Computed values

an isolated pair of neutral Co and Sr atoms, lowest electronic state found, relative to the separate atoms; scalar-relativistic PBE0 (remark: not checked against measurements); pair potential V(r) at r = 1.2 Å: 37.79 eV; pair potential V(r) at r = 1.3 Å: 22.81 eV; pair potential V(r) at r = 1.4 Å: 13.59 eV; pair potential V(r) at r = 1.5 Å: 8.051 eV; pair potential V(r) at r = 1.6 Å: 4.853 eV; pair potential V(r) at r = 1.8 Å: 1.934 eV
solution-phase Si-Si bond oxidation of Si(SiH3)2(OH)-SiH3 (Si cluster model, oxidizer: H2O2, solvent: water), extra explicit H2O: 3, etchant: 1 mol/L, reaction type: multistep oxidation; ωB97M-V/SMD//B3LYP-D4 (remark: this method missed its lab check; the change with temperature is unreliable); effective activation Gibbs energy at 80 °C (maximum rise above the lowest preceding minimum, reactants included): 115.1 kJ mol⁻¹; base-10 logarithm of the per-bond Eyring rate in s⁻¹ at 80 °C and an etchant concentration of 1 mol L⁻¹: -4.2
clean (01-12)-oriented α-Fe2O3 slab, reaction Fe* + 3 Hacac(g) → Fe vacancy holding 3 H + Fe(acac)3(g) at a top Fe atom (originally bonded to 5 O), surface unit cell of 1.35 nm²; HSE06-D3(BJ)//r2SCAN+rVV10 (remark: r2SCAN+rVV10 missed its lab check on which materials etch; another spin state is close in energy); overall ΔE per removed atom: -1.62 eV
conversion of hexafluoroacetylacetonate and CH3OH to hexafluoroacetylacetone (enol) and CH3O on iridium (111) (all species adsorbed), Hhfac: hexafluoroacetylacetone (enol), hfac: hexafluoroacetylacetonate; r2SCAN+rVV10//rev-vdW-DF2 (remark: not checked against measurements); reaction energy for separately adsorbed reactants and products: 0.12 eV
otherwise H-terminated Si(111), reaction CH3* + H* → CH4(g) (recombinative desorption) at two neighbouring top atoms (Ge-CH3 and Ge-H), surface cell area 1.15 nm²; HSE06-D3(BJ)//r2SCAN+rVV10 (remark: not checked against measurements; a state with two lone dangling bonds may have a lower, spin-polarized form); ΔE_rxn (separated products): 1.48 eV; ΔE_rxn (adsorbed products, before desorption): 1.31 eV; product desorption energy: 0.17 eV
step RuH2* + H* → RuH* + H2* on RuAl(100) with Al termination; RPBE//rev-vdW-DF2 (remark: a stray imaginary mode, so a lower structure may lie near; a lower minimum lies just before the saddle; no saddle was found on the path; the top lies below the separated reactants or products); activation energy along the proposed path, from separately adsorbed reactants: 1.11 eV
the gas-phase dissociation ZrOI⁺ → ZrO + I⁺; ωB97M-V//ωB97X-D3(BJ) (remark: not checked against measurements; includes a large, rough spin-orbit shift; a ground state's spin is unsure; spin-contaminated); E_diss at 0 K: 6.57 eV
adsorbate-free Cu2O(111), ordered monolayer of the thiol C12H26S (R-SH → RS* + H*, R = dodecyl, H* on a surface anion); BEEF-vdW on rev-vdW-DF2 geometries (remark: this kind of calculation missed its lab check; a non-stoichiometric surface may be more stable; at one density or more, the molecules pull a cation off the surface, and may etch it; at one density or more, includes a rearrangement of the surface); surface coverage giving the lowest energy per molecule, out of 3.23 and 4.84: 3.23 molecules/nm²
unpassivated silicon (100) in the p(2×2) tilted-dimer structure, Cl atom (bonded to Si of the surface; one of 2 alike) of reacted GeCl4 (split into Cl2Ge (on Si) and 2 × Cl (on Si)), adsorbed at a surface density of 0.85 × 10¹⁴ per cm²; r2SCAN ΔSCF on r2SCAN+rVV10 geometries (remark: not checked against measurements; other products may be lower); ΔE_B(Cl 2p3/2) relative to Ge-bonded Cl in GeCl4 gas: -2.32 eV; Cl 2p3/2 initial-state shift vs. Ge-bound Cl in GeCl4(g): -0.44 eV; final-state component ΔE_final of the Cl 2p3/2 shift from Cl bonded to Ge in GeCl4 gas: -1.88 eV
Ru on Cu's site in amorphous Cu50Ta50, mean over sites; r2SCAN (remark: this method missed its lab check; a learned potential made the glass; only 2 sites gave a value; sites were chosen for an easy hop of the host's atom); vacancy-assisted diffusion activation energy measured from the Cu self-diffusion value (difference of migration barriers, less the binding to the vacancy): 0.02 eV
a free-standing (001) film of 6 cation layers cut from polar orthorhombic (Pca21) Hf0.5Zr0.5O2, polar axis c, Hf and Zr in alternate planes, with 1 × (F⁻ added on the positive face and O replaced by F on the negative face) per 26 Å² cell; r2SCAN+rVV10 (remark: not checked against measurements); mid-film polar off-centering as a proportion of bulk, measured along the bulk off-centering direction: 110 %; magnitude of the cation off-centring relative to the anions, parallel to the surface, at the centre of the film: 0.008 angstrom; polar displacement of cations relative to anions at the film center, toward the positive surface: 0.317 angstrom
adsorbate-free monoclinic ZrO2(001), etch step HBr(g) → Br (on 2 Zr) + H (on 1 O) (HBr splitting its H-Br bond, starting over Zr and O), 1.07 nm² supercell; RPBE//r2SCAN+rVV10 (remark: not checked against measurements; other bonds change too; the surface is metastable, as it has a lower form); energy of the same dissociation (from the separated reactants to its lowest product found, which may be bonded otherwise than in the equation): -1.66 eV
Si substituting for W at the coincidence interface of tetragonal WSi2(110) with Si-terminated 3C-SiC(111), one antisite atom per 0.71 nm², matched at 4:9 surface cells, rotated by 0.2°, SiC strained by -1.7% and -2.5%; r2SCAN (remark: this method missed its lab check; an idealized interface, with no sites tried inside the SiC); Rice–Wang cohesion change ΔW_sep per antisite atom on the WSi2 fracture surface (negative means embrittling, positive means strengthening): -1.62 eV; change in the work of separation per unit area, antisite atom on the WSi2 fracture surface: -0.37 J m⁻²
amorphous In-Zn oxide (In:Zn = 1:1), In atom (bonded to 5 O; 2.59 Å from the defect) at interstitial H (charge -1; as a hydroxyl; nearest metals In at 2.6 Å, In at 2.6 Å, Zn at 2.7 Å, In at 2.7 Å and In at 2.9 Å); r2SCAN (remark: such values missed their lab check, which had only other elements; a learned potential made the glass; it may ionize in a larger cell; metals trap two of the electrons, and in HSE06 such forms are almost never as stable as charge +1); ¹¹⁵In C_Q: -296 MHz; quadrupole asymmetry parameter η: 0.51
Al(N(CH3)2)(CH3)2 adsorbed on Mo(321); detailed balance with unit sticking on r2SCAN+rVV10//rev-vdW-DF2 (remark: the same calculation in rev-vdW-DF2 missed its lab check on binding energies; some starts fell apart, so it may be short-lived); base-10 logarithm of the desorption rate constant in s⁻¹ at 200 °C: -16.8; base-10 logarithm of the desorption rate constant in s⁻¹ at 300 °C: -10.5; base-10 logarithm of the desorption rate constant in s⁻¹ at 400 °C: -6.2
Ni4HfAs2 in P42/mnm, r²SCAN geometry; r2SCAN + Boltzmann transport with a constant mean free path (remark: this method missed its lab check); 1/(e·abs(mean R_H)) at 295 K: 12.1 ×10²² cm⁻³; Hall mobility μ_H at 295 K per nanometer of mean free path: 0.426 cm² V⁻¹ s⁻¹
gas-phase reaction Al(nPr)3 → AlH(nPr)2 + propene; PBE0-D3(BJ) (remark: not checked against measurements); ΔrH(298 K): 124.3 kJ mol⁻¹; entropy of reaction at 298 K and 1 bar: 179 J/(mol K)
a-In-Ga-O (cation ratio In:Ga = 1:5), O atom (bonded to 3 Ga at 1.85 to 1.96 Å) (the higher in coupling of 2 such), melt-quench model no. 1, without defects; LAK on r2SCAN geometries (remark: such values missed their lab check; a learned potential made the glass); ¹⁷O C_Q: 4.53 MHz
bare W(110), reaction MeSH → SMe* + H* (by S-H scission; MeSH = methanethiol), 1.13 nm² cell, gas at 10 Pa; transition-state theory on r2SCAN+rVV10 (remark: this method missed its lab check on sticking probabilities; an upper limit; no saddle was found); log10 of the reactive sticking coefficient at 250 °C: 0.0
rutile titanium(IV) oxide in P42/mnm, W_{Ti} defect, charge +1, spin 1/2, about D2h symmetry, nucleus: Ti with 6 O at 1.93 to 1.99 Å, 2.98 Å from the atom with the most spin, mean of 2 alike; r2SCAN on HSE06 geometries (remark: not checked against measurements); ⁴⁷Ti quadrupolar coupling constant: -12.9 MHz
amorphous Al2O3 with 7.2 F per nm², Cl atom (bonded to Hf; one of 4 alike) of intact adsorbed HfCl4, coverage 0.90 per nm²; r2SCAN ΔSCF on r2SCAN+rVV10 geometries (remark: not checked against measurements; one small patch, and a learned potential made the glass; the surface is metastable, as it has a lower form; at best metastable, as a reacted form is lower); ΔE_B(Cl 2p3/2) relative to Hf-bonded Cl in HfCl4 gas: -1.54 eV; Cl 2p3/2 initial-state shift vs. Hf-bound Cl in HfCl4(g): -0.65 eV; final-state component ΔE_final of the Cl 2p3/2 shift from Cl bonded to Hf in HfCl4 gas: -0.89 eV
AlF(ad) + H(ad) → Al(ad) + HF(ad) on Al/Co-terminated CoAl(110); harmonic transition-state theory on rev-vdW-DF2 (remark: this method missed its lab check on barriers); log10 of the forward rate constant in s⁻¹ at 200 °C, per site at unit coverages: -16.0; log10 of the forward rate constant in s⁻¹ at 300 °C, per site at unit coverages: -10.8; log10 of the forward rate constant in s⁻¹ at 400 °C, per site at unit coverages: -7.2; common logarithm of the rate constant of the back reaction in s⁻¹ per site, at 300 °C and unit coverages: 12.5
O interstitial in an Ru(0001)/amorphous Al2O3/Ru(0001) stack, distance to the outermost electrode plane 1.4 Å, interface 2, sheet density 10.5×10¹³ cm⁻²; PBEsol (remark: one site in one model); change in the electrode's Bader electron count caused by the defect: -0.97; Bader charge of the O atom: -1.28 e
gas-phase ion-pair formation e⁻ + MgEtCl → MgEt⁺ + Cl⁻ + e⁻; ωB97M-V//ωB97X-D3(BJ) (remark: not checked against measurements); E_th (thermochemical, 0 K): 7.72 eV
gaseous CaCl, name: calcium monochloride; r2SCAN-D4//ωB97X-D3(BJ) (remark: not checked against measurements); vertical ionization energy: 5.93 eV; adiabatic ionisation energy: 5.87 eV; electron affinity (vertical): 0.98 eV; adiabatic electron affinity: 1.02 eV; vertical detachment energy (VDE) of the anion: 1.06 eV
CH2C adsorbed on the Si-terminated NbSi2(10-12) surface; rev-vdW-DF2; Bader charge on the adsorbate (net): -1.45 e; ΔWF on adsorption, 1.53 nm² per adsorbate: -0.18 eV; wavenumber of the stiffest harmonic adsorbate mode: 3038 cm-1
In and La co-doped wurtzite AlN (8.33% and 8.33% of cation sites, respectively), zero stress, single Al40In4La4N48 SQS, monodomain state; r2SCAN+rVV10; electronic (clamped-ion) part of the piezoelectric coefficient e33: -0.57 C/m²; e33, ionic part: 2.03 C/m²; clamped-ion C33: 419 GPa
amorphous Si3N4 film surface with NH2 and NH site densities of 4.3 and 4.3 nm⁻², respectively, reaction HexSH → C6H13S* + H* (by S-H scission, opening one of the surface's Si-N bonds; HexSH = hexanethiol), 1.16 nm² periodic slab, gas held at 10 Pa; transition-state theory on rev-vdW-DF2//r2SCAN+rVV10 (remark: this method missed its lab check on sticking probabilities; its edge-sharing tetrahedra may be unusually reactive; one patch of a glass that a learned potential made; the product can fall back, so it assumes a further step that takes 1 s; the slab has a lower form; with estimated vibrations); log₁₀ of the net reaction rate per surface site (s⁻¹) at 150 °C, side reactions ignored: -6.8; log₁₀ of the net reaction rate per surface site (s⁻¹) at 250 °C, side reactions ignored: -8.5; log₁₀ of the net reaction rate per surface site (s⁻¹) at 350 °C, side reactions ignored: -9.6; log₁₀ of the net reaction rate per surface site (s⁻¹) at 450 °C, side reactions ignored: -10.4
5-layer stack of MoS2 in AbA CaC BcB CaC AbA stacking, site order: bottom to top, uppercase = anion; r2SCAN+rVV10 (remark: not checked against measurements); change in average atomic-site electrostatic potential from layer 1 to layer 2 (numbered from the bottom up): 62.5 mV; transferred electron density Δn from layer 1 (lower) to layer 2 (upper): -1.78 ×10¹² cm⁻²; change in average atomic-site electrostatic potential from layer 2 to layer 3 (numbered from the bottom up): 55.7 mV; transferred electron density Δn from layer 2 (lower) to layer 3 (upper): -1.79 ×10¹² cm⁻²; change in average atomic-site electrostatic potential from layer 3 to layer 4 (numbered from the bottom up): -55.7 mV; transferred electron density Δn from layer 3 (lower) to layer 4 (upper): 1.79 ×10¹² cm⁻²
hcp Ca in P63/mmc, (10-11) top surface, current in that plane and perpendicular to [-12-10], single crystal with fully diffuse surfaces; r2SCAN + a Boltzmann size-effect model (remark: not checked against measurements); resistivity of a 5 nm wide square wire at 295 K: 37.0 μΩ cm; resistivity of a 10 nm wide square wire at 295 K: 22.3 μΩ cm; resistivity of a 20 nm wide square wire at 295 K: 14.7 μΩ cm
gaseous SrI, name: strontium monoiodide; B2GP-PLYP-D3(BJ)//ωB97X-D3(BJ) (remark: not checked against measurements; probably a little low, as the bonds to iodine come out too short); vertical detachment energy (VDE) of the anion: 1.19 eV
diffusion of the O vacancy in bulk rock-salt MgO, charge state q = +2; DD-PBE0 (remark: not checked against measurements; no finite-size charge correction); E_m: 2.22 eV